Simulation summary

KNaMoS4 (space group P2_1/m) by r2SCAN+rVV10 -> conduction-band density-of-states effective mass 1.1 m0, Nc at 300 K 2.9e+19 per cm³, energy difference between the first and second conduction bands 0.41 eV, hole mass 1.6 m0, m*_DOS,h 4.0 m0, 300 K effective density of valence-band states NV 2e+20 per cm³